First-principles data

RuSb2(010) on TaVO5(100); r2SCAN+rVV10; work of separation 0.43 J/m²; shortest distance across 2.09 Å; interface dipole -1.08 eV
amorphous Ti0.7Si0.3O2 on InAlAs2; r2SCAN with hybrid band edges (remark: a learned potential made the glass; this method failed its lab check); electron barrier 0.887 eV; hole barrier 3.653 eV
DyGaO3 deposited on GaN; dielectric-dependent PBE0 (remark: a learned potential made the glass; 4f levels left out); computed insulator gap 5.321 eV
Hf0.9B0.1O1.95 deposited on 1L MoS2; r2SCAN with hybrid band edges (remark: a learned potential made the glass; this method failed its lab check); electron barrier 2.226 eV; hole barrier 1.955 eV
ZnSe(001)/HfMo2 interface; r²SCAN; interface energy 0.40 J/m²
Mg0.3Ba0.7O deposited on 4H-SiC; dielectric-dependent PBE0 (remark: a learned potential made the glass); computed insulator gap 4.195 eV
ZnSnP2(101)/ZnGeAs2(101) heterointerface, coincidence cell 3; HSE (remark: not checked against measurements); valence offset (film less substrate) -0.41 eV; conduction offset (film less substrate) 0.26 eV
RuAl2(111) on CaP(10-10); r2SCAN+rVV10; work of separation 1.79 J/m²; shortest distance across 2.34 Å; interface dipole 1.42 eV
P42/mnm CoF2(100) on Pm-3m SrTiO3(110); r2SCAN+rVV10 with HSE06 band edges; valence offset (film less substrate) 0.33 eV; conduction offset (film less substrate) 1.96 eV
CaGe on InAlP2(110); r2SCAN with HSE06 band edges (remark: this method failed its lab check); electron barrier 0.69 eV; hole barrier 1.54 eV
In(001)/1L TiS3; r2SCAN+rVV10 with HSE06 band edges (remark: this method failed a lab check: a barrier's change between two contacts, against spectra); electron barrier 0.192 eV; hole barrier 0.923 eV
GaP0.8125As0.1875/GaSb0.1875P0.8125 heterojunction grown on GaP(001); HSE06 + spin-orbit coupling; electron barrier from the first layer into the second -0.126 eV; hole barrier from the first layer into the second -0.476 eV; computed first layer's gap 2.042 eV; computed second layer's gap 1.440 eV
3C-SiC(100)/Y5Sn3 interface; r²SCAN; interface energy 1.66 J/m²
Y0.5La0.5GaO3/BaGe0.5Ti0.5O3 heterojunction grown on SrTiO3(001); a dielectric-dependent hybrid + spin-orbit coupling (remark: this method failed a lab check: barrier for electrons); electron barrier from the first layer into the second -1.245 eV
InP(110)/Ru2Si interface; r²SCAN; interface energy 0.94 J/m²
P42/m PdS(110) on Cmcm InBr(110); r2SCAN+rVV10; work of separation 0.89 J/m²; shortest distance across 2.56 Å; interface dipole 1.30 eV
platinum atom replacing aluminum at the interface between Al(001) and the Si(001) substrate, 2D concentration of 1.69×10¹⁴ atoms per cm²; r²SCAN (remark: the contact is strongly strained; an idealized interface; this method failed its lab check); energy relative to the main interface site (in place of Si, in the interior of Si) 2.74 eV; energy relative to the main interface site (in place of Al, in the first atomic layer of Al) 0.27 eV; energy relative to the main interface site (in place of Al, in the second atomic layer of Al) 0.00 eV; energy relative to the main interface site (in place of Al, in the interior of Al) 0.41 eV
R-3m Bi(01-15) on Fm-3m CaTe(100); r2SCAN+rVV10 with HSE06 band edges (remark: this method failed a lab check: a barrier's change between two metals on one substrate); electron barrier 1.21 eV; hole barrier 0.81 eV
FeCo(110) on SrTiN2(001); r2SCAN+rVV10 (remark: this method failed a lab check: work of separation); work of separation 1.21 J/m²
Cu(111) on LiCl(001) (rock salt structure); r2SCAN+rVV10 with HSE06 band edges; electron barrier 4.03 eV
boron-doped CoSi2/Si(111) interface of type B, with the dopant on Si sites, 2D concentration of 0.65×10¹⁴ atoms per cm²; r²SCAN (remark: another sort of site lies lower; the Fermi level reaches a band edge; an idealized interface; this method failed its lab check); shift of the electron barrier (doped less clean) 0.23 eV
SiO2–Be3Zr interface; r²SCAN (remark: a learned potential made the glass); effective work function 3.834 eV; work function of the parted electrode 3.570 eV
diamond(100)/ZrSi interface; r²SCAN; interface energy 2.87 J/m²
Si0.8Al0.2O0.76N0.76 deposited on Si3Ge; dielectric-dependent PBE0 (remark: a learned potential made the glass; this method failed its lab check); computed insulator gap 6.114 eV